crystal  space group  system  functional  stiffness matrix element C11 [GPa]  stiffness matrix element C12 [GPa]  stiffness matrix element C13 [GPa]  stiffness matrix element C33 [GPa]  stiffness matrix element C44 [GPa]
WMoNi2  P4/mmm  using the WMoRu2 cell parameters  SevenNet-l3i5 (machine-learned potential)  117.9  172.1  105.6  155.3  65.96